At the ωB97M(2) with measured sublimation enthalpies level, the reaction Rh(cod)Cp(g) + 5/18 (CH3)3CNH2(g) → Rh(s) + cod(g) + 35/18 CH3CCH(g) + 5/18 HCN(g) (cod: 1,5-cyclooctadiene) (remark: the same calculation in ωB97M-V missed its lab check) shows an enthalpy of reaction at 298 K of 3.73 eV. According to CCSD(T) with measured sublimation enthalpies and rev-vdW-DF2's formation energy of the solid, the reaction Ti(N(CH3)2)3Cp(g) + 2 SiH2Cl2(g) → TiSi2(s) + CpH(g) + 3 CH3NCH2(g) + H2(g) + 4 HCl(g) has an enthalpy of reaction at 298 K of 6.45 eV. At the ωB97M(2) with measured sublimation enthalpies and rev-vdW-DF2's formation energy of the solid level, the reaction Co(Me-amd)2(g) + 2/3 Si3H8(g) → CoSi2(s) + 2 CH3CHNCH3(g) + 2 HCN(g) + 11/3 H2(g) (Me-amd: N,N'-dimethylacetamidinate) (remark: the same calculation in ωB97M-V missed its lab check) shows an enthalpy of reaction at 298 K of 0.08 eV. At the ωB97M-V with measured sublimation enthalpies level, the reaction Mo(PhMe)2(g) + 20 CH3CH(CH3)OH(g) → Mo(s) + 20 CH3C(CH3)O(g) + 14 CH4(g) (remark: this method missed its lab check) shows an enthalpy of reaction at 298 K of -2.26 eV. According to ωB97M-V with measured sublimation enthalpies, the reaction Ru(C6H6)(tmm)(g) + 10 HCHO(g) → Ru(s) + 5 C2H2(g) + 10 CO(g) + 11 H2(g) (tmm: trimethylenemethane) (remark: this method missed its lab check) has an enthalpy of reaction at 298 K of 9.00 eV. At the ωB97M-V with measured sublimation enthalpies and rev-vdW-DF2's formation energy of the solid level, the reaction Cu(hfac)(cod)(g) + 3/2 [AlI3]2(g) + 7/2 H2(g) → CuAl2(s) + Al(hfac)I2(g) + cod(g) + 7 HI(g) (cod: 1,5-cyclooctadiene, hfac: hexafluoroacetylacetonate) (remark: this method missed its lab check) shows an enthalpy of reaction at 298 K of 5.67 eV. According to CCSD(T) with measured sublimation enthalpies, the reaction NiCl2(g) + 1/4 Si2H6(g) → Ni(s) + 1/2 SiCl4(g) + 3/4 H2(g) has an enthalpy of reaction at 298 K of -2.80 eV. At the ωB97M(2) with measured sublimation enthalpies and rev-vdW-DF2's formation energy of the solid level, the reaction Ru(tmm)(CO)3(g) + 6 AlH3(N(CH3)3)(g) → RuAl6(s) + 6 N(CH3)3(g) + 4/3 CH3CHCH2(g) + 3 CO(g) + 8 H2(g) (tmm: trimethylenemethane) (remark: the same calculation in ωB97M-V missed its lab check) shows an enthalpy of reaction at 298 K of 0.09 eV. According to CCSD(T) with measured sublimation enthalpies and rev-vdW-DF2's formation energy of the solid, the reaction of gaseous MoI₄ with 12 SiH₂Cl₂(g) to give solid MoSi₂, 8 SiHCl₃(g), 2 SiI₂(g) and 8 H₂(g) has an enthalpy of reaction at 298 K of -1.92 eV. At the ωB97M(2) with measured sublimation enthalpies and rev-vdW-DF2's formation energy of the solid level, the reaction Ru(acac)2(CO)2(g) + Al(CH3CH(CH2)CH3)3(g) → RuAl(s) + 9/2 CH3C(CH2)CH3(g) + 6 CO(g) + 5/2 H2(g) (acac: acetylacetonate) (remark: the same calculation in ωB97M-V missed its lab check) shows an enthalpy of reaction at 298 K of 5.38 eV. At the CCSD(T) with measured sublimation enthalpies level, the reaction Cu(P(CH3)3)Cp(g) + 17/2 H2O2(g) → Cu(s) + P(CH3)3(g) + CO2(g) + 4 CO(g) + 11 H2O(g) shows an enthalpy of reaction at 298 K of -25.66 eV. According to ωB97M(2) with measured sublimation enthalpies and rev-vdW-DF2's formation energy of the solid, the reaction Ni(iPr-dad)2(g) + 1/2 [AlCl3]2(g) + 3/2 H2(g) → NiAl(s) + 2 iPr-dad(g) + 3 HCl(g) (iPr-dad: 1,4-diisopropyl-1,4-diazabutadiene) (remark: the same calculation in ωB97M-V missed its lab check) has an enthalpy of reaction at 298 K of 3.01 eV. At the CCSD(T) with measured sublimation enthalpies level, W(s) growth from the gas-phase reactants W(CH₃)₆ + 3 H₂ with 6 CH₄ as the gaseous by-product shows an enthalpy of reaction at 298 K of -7.39 eV. According to ωB97M-V with measured sublimation enthalpies, the reaction Ir(hfac)(CO)2(g) + 25/2 H2(g) → Ir(s) + 2 CO2(g) + 5 CH4(g) + 6 HF(g) (hfac: hexafluoroacetylacetonate) (remark: this method missed its lab check) has an enthalpy of reaction at 298 K of -9.55 eV.